First-principles data

## Al2PAs(11-20) surface in R3m, film thickness 5.9 Å
DFT (r2SCAN) results
remark: doubtful: it includes the strain energy of another functional's geometry
surface energy: 1.00 J/m²

## tungsten titanium vanadium oxide (W2TiVO8) in Immm, neutral point defect Ti_W, 36-atom cell, μ_i = μ_i(pure element)
DFT (PBE) results
remark: not the ground state
formation energy: -2.99 eV

## tantalum niobium germanide (Ta2NbGe6) in C222, (001) face, film thickness 6.8 Å
DFT (PBEsol) results
density of states within about 0.2 eV of the Fermi level: 0.934 states/eV per atom

## Pt3SeS5 in P3m1, point defect Fe_Pt (site 2 of 3), doped with 16.7% iron
DFT (LDA) results
density of states within about 0.4 eV of the Fermi level: 0.318 states/eV per atom
spin polarisation near the Fermi level: -43.29 %
net spin moment of the cell: 1.4 μB
largest spin moment on one atom: 1.341 μB

## titanium tin oxide (Ti3SnO8) in P3m1
MACE-MPA-0 (machine-learned potential) results
remark: doubtful: the cell and its end members may not have kept one structure
energy of mixing from TiO2 and SnO2 in the P63/mmc structure: -22.36 meV/atom

## InGa2As2Sb(11-20) surface in P3m1, film thickness 4.2 Å
DFT (LDA) results
calculated band gap: 1.28 eV

## tungsten molybdenum telluride (WMo3Te8) in Pm
WC results
density of states within about 0.4 eV of the Fermi level: 0.347 states/eV per atom

## HfO2 in P42/nmc, (100) surface, 10.8 Å film
HSE06@PBE results
calculated band gap: 5.51 eV
lab value: bulk HfO2 (phase not stated): band gap = 5.65 eV (indirect)

## Co-Pd-Pt-Ni compound Co2PdPt3Ni2 in Amm2
DFT (PBEsol) results
mean distance from Pd to its 12 nearest neighbours: 2.636 Å

## Al8Se7S in Pm
r²SCAN+D3(BJ) results
lattice constant a: 6.439 Å
lattice constant b: 3.718 Å
lattice constant c: 16.50 Å

## CoNiSi4, (11-20) film, about 9 Å thick ({110} on the underlying cubic axes), with Pt for the outermost Co
DFT (PBEsol) results
calculated band gap: 0.00 eV

## tin platinum sulfide (SnPtS4) in C2/m, sheet, layer count 2
PBE0@PBE results
ionization energy: 7.01 eV